compound; case; functional; remark; carbon 1s ionisation energy referred to the adsorbate-free surface's vacuum level after calibration against a single measured line [eV]
a-SiO2 functionalized with OH at 4.1 groups/nm²; "C atom (in a molecule with no bond to the surface; bonded to H, 2 C and Hf; one of 10 alike) of intact adsorbed HfCp2Me2, coverage 0.69 per nm²"; r2SCAN ΔSCF on r2SCAN+rVV10 geometries; "its lab check passed, but had no case like this; one small patch, and a learned potential made the glass; the surface is metastable, as it has a lower form"; 289.79